Simulation summary

Task: estimate the r²SCAN result for the zircon-type yttrium orthovanadate(100) surface (O termination above YVO2, from the bulk band edges).
Answer: ionization energy 7.94 eV

Task: estimate the r²SCAN+rVV10 result for the (20-3) surface of Pb2CdO2Cl2 (C2/m) (ending in Pb over O, Cl and O, from the bulk band edges).
Answer: ionization energy 5.79 eV

Task: estimate the r²SCAN+rVV10 result for the AuLaSSrTe2(100) surface (Cmcm, no. 63) (AuLaSSrTe2 termination above AuLaSSrTe2, from the bulk band edges).
Answer: ionization energy 4.43 eV

Measurements on In2O3 (Ia-3) find an ionisation energy of 8.15 eV.
Task: estimate the r²SCAN result for the (010) facet of In2O3 (indium(III) oxide) (Pbcn, no. 60) (O termination above 2 O, from the bulk band edges).
Answer: ionization energy 7.57 eV

Q: What does r²SCAN+U give for the BFe2O12P3(0001) surface (P63/m, no. 176) (Fe termination above 3 O, from the bulk band edges)?
A: The ionization energy is 6.24 eV.

Q: What does r²SCAN give for the Ba2O3Pt(101) surface (Immm, no. 71) (Ba termination above O, from the bulk band edges) (remark: The ionisation energy lies outside the usual range, so it may be wrong)?
A: The ionization energy is 1.77 eV.

Task: estimate the HSE06 result for the (010) surface of SrNi2(PO4)2 (P-1) (ending in NiO over O, O, P and O, from the bulk band edges).
Answer: ionization energy 7.62 eV

Task: estimate the r²SCAN result for the AgO6SbTe(10-12) surface (P-31c, no. 163) (2 O termination above 2 O and SbTe, from the bulk band edges).
Answer: ionization energy 6.80 eV

Q: What does HSE06 give for the AgInSTe(101) surface (I212121, no. 24) (Ag termination above S, from the bulk band edges)?
A: The ionization energy is 5.86 eV.

Q: What does HSE06 give for the Ba8Hf3O24Sb4(112) surface (I4/mmm, no. 139) (half a layer of Sb termination above Ba4O12, from the bulk band edges)?
A: The ionization energy is 5.94 eV.

Q: What does r²SCAN give for the Ruddlesden-Popper Al2La2O7Sr(103) surface (half a layer of Sr termination above O, from the bulk band edges)?
A: The ionization energy is 4.76 eV.

Task: estimate the HSE06 result for the O5SiW(001) surface (C2/c, no. 15) (half a layer of SiO termination above O, from the bulk band edges).
Answer: ionization energy 9.84 eV